At the r²SCAN+rVV10 level, a C atom (bonded to H, 2 C and Co; one of 5 alike) of intact adsorbed CoCp(CO)2 on hydroxylated (-111) face of monoclinic-phase ZrO2 bearing 4.5 bridging OH groups per square nanometer (coverage 0.75 per nm²) shows a C-H bond distance of 1.08 Å, a shortest C-C bond distance of 1.41 Å, a max. C-C bond distance of 1.43 Å, a C-Co bond distance of 2.09 Å and a height h above the top non-H atom of the adsorbate-free slab of 4.2 Å.
According to r²SCAN+rVV10, a C atom (in C9H17N2Zr; bonded to H, 2 C and Zr; one of 5 alike) of the adsorbed product of the step Si-H* + ZrCp(NMe2)3 → Si-Zr(C5H5)(NMe2)2* + HNMe2 on Si(100)-(2×1):H with H–Si–Si–H dimers (coverage 0.85 per nm²) (remark: the product may have lower forms) has a C-H bond distance of 1.08 Å, a shortest C-C bond distance of 1.41 Å, a max. C-C bond distance of 1.42 Å, a C-Zr bond distance of 2.51 Å and a height h above the top non-H atom of the adsorbate-free slab of 3.8 Å.
At the r²SCAN+rVV10 level, a C atom (in C3H9O4Si; bonded to 3 H and C) of the adsorbed product of the step O-SiHMe(OEt)* + O3 → O-SiH(OEt)(OOOMe)* (earlier: SiHMe(OEt)2 binds at O-H and loses OEt as EtOH) on low-cristobalite SiO2 (101) facet terminated by single silanols at 4.9/nm² (coverage 0.61 per nm²) (remark: the product may have lower forms) shows a C-H bond distance of 1.09 Å, an interatomic distance between bonded C atoms of 1.51 Å and a height h above the top non-H atom of the adsorbate-free slab of 1.6 Å.
According to r²SCAN+rVV10, a C atom (in C12H33HfN4, which has no bond to the surface; bonded to 3 H and C; one of 4 alike) of reacted Hf(NEtMe)4 (turned into C12H33HfN4 (with H from the slab, with no bond to the surface)) on Ru(0001), with a full layer of H in fcc hollows (coverage 0.63 per nm²) (remark: other products may be lower) has a C-H bond distance of 1.09 Å, an interatomic distance between bonded C atoms of 1.51 Å and a height h above the top non-H atom of the adsorbate-free slab of 3.9 Å.
According to r²SCAN+rVV10, a C atom (in C8H27HfN4; bonded to 3 H and N; one of 8 alike) of reacted Hf(NMe2)4 (turned into C8H27HfN4 (with H3 from the slab, on O)) on O/TiN(111) (1 ML in bulk-continuation N sites, 1/3 of the O present as OH) (coverage 0.62 per nm²) (remark: an idealized termination; other products may be lower) has a C-H bond distance of 1.09 Å, a C-N bond distance of 1.48 Å and a height h above the top non-H atom of the adsorbate-free slab of 2.6 Å.
At the r²SCAN+rVV10 level, a C atom (in CH3Al; bonded to 3 H and Al) of reacted AlHMe2 (split into CH3Al (on F) and CH4 (with no bond to the surface)) on monoclinic HfO2(-111) fluorinated to 18.3 F atoms/nm² (coverage 0.76 per nm²) (remark: the surface is metastable, as it has a lower form; other products may be lower) shows a C-H bond distance of 1.09 Å, a C-Al bond distance of 1.91 Å and a height h above the top non-H atom of the adsorbate-free slab of 2.5 Å.
According to r²SCAN+rVV10, a C atom (in CH3N; bonded to 3 H and N) of the adsorbed product of the step NMe2* → NMe* + CH3* (earlier: NMe2 is adsorbed alone) on pristine cobalt (0001) substrate (coverage 1.19 per nm²) (remark: the product may have lower forms) has a C-H bond distance of 1.09 Å, a C-N bond distance of 1.45 Å and a height h above the top non-H atom of the adsorbate-free slab of 2.8 Å.